Computed values

At the r2SCAN level, orthorhombic intermetallic Ca₂RuPtSn₄ (Amm2) shows a shear modulus of 39.4 GPa, a Young's modulus (Y) of 101 GPa, a Poisson's ratio of 0.28, a mass density of 7.85 g/cm^3, an incompressibility K of 76.4 GPa and an A^U of 0.92. According to r2SCAN, orthorhombic intermetallic Zr₂Mo (Cmcm) has a N(EF) of 1.02 per eV per atom.